## Mn2SnO6 [P-31m, trigonal], start: r²SCAN
spin-polarised G₀W₀@r2SCAN (with PBEsol+U's spin-orbit coupling added) results
spin–orbit-corrected G₀W₀(r²SCAN) bandgap: 2.71 eV
conduction band edge spin splitting (r2SCAN+G0W0 with SOC): 0.00 eV
position of the lowest empty d state relative to the CBM from r²SCAN-based G₀W₀ with spin-orbit coupling: 0.00 eV

## MnTiO4 [P-421m, tetragonal], start: r²SCAN
spin-polarised G₀W₀@r2SCAN (with PBEsol+U's spin-orbit coupling added) results
spin–orbit-corrected G₀W₀(r²SCAN) bandgap: 2.12 eV
conduction band edge spin splitting (r2SCAN+G0W0 with SOC): 0.00 eV
position of the lowest empty d state relative to the CBM from r²SCAN-based G₀W₀ with spin-orbit coupling: 0.00 eV

## Al2VO4 [P4122, tetragonal], start: r²SCAN
spin-polarised G₀W₀@r2SCAN (with PBEsol+U's spin-orbit coupling added) results
spin–orbit-corrected G₀W₀(r²SCAN) bandgap: 3.13 eV
conduction band edge spin splitting (r2SCAN+G0W0 with SOC): 0.00 eV
position of the lowest empty d state relative to the CBM from r²SCAN-based G₀W₀ with spin-orbit coupling: 1.20 eV

## NiAlO(AsO4) [C2/c, monoclinic], start: r²SCAN
spin-polarised G₀W₀@r2SCAN (with r2SCAN+U's spin-orbit coupling added) results
spin–orbit-corrected G₀W₀(r²SCAN) bandgap: 4.98 eV
conduction band edge spin splitting (r2SCAN+G0W0 with SOC): 0.00 eV
position of the lowest empty d state relative to the CBM from r²SCAN-based G₀W₀ with spin-orbit coupling: 0.00 eV

## KMnS2 [C2/c], start: r²SCAN
spin-polarised G₀W₀@r2SCAN (with r2SCAN+U's spin-orbit coupling added) results
spin–orbit-corrected G₀W₀(r²SCAN) bandgap: 1.81 eV
conduction band edge spin splitting (r2SCAN+G0W0 with SOC): 0.00 eV
position of the lowest empty d state relative to the CBM from r²SCAN-based G₀W₀ with spin-orbit coupling: 0.00 eV

## NiTeO3 [P63, hexagonal], start: r²SCAN
spin-polarised G₀W₀@r2SCAN (with r2SCAN+U's spin-orbit coupling added) results
spin–orbit-corrected G₀W₀(r²SCAN) bandgap: 4.16 eV
conduction band edge spin splitting (r2SCAN+G0W0 with SOC): 0.00 eV
position of the lowest empty d state relative to the CBM from r²SCAN-based G₀W₀ with spin-orbit coupling: 0.00 eV